In experiments on unstrained AlAs (zincblende, F-43m), the band gap is 2.23 eV (0 K). At the HSE06@PBE level, zinc-blende AlAs (F-43m) (-1% biaxial strain in the (111) plane) shows a calculated band gap Eg of 2.07 eV.
According to revTPSS, 6R-CaGe2 (R-3m, no. 166) has a calculated band gap Eg of 0.00 eV.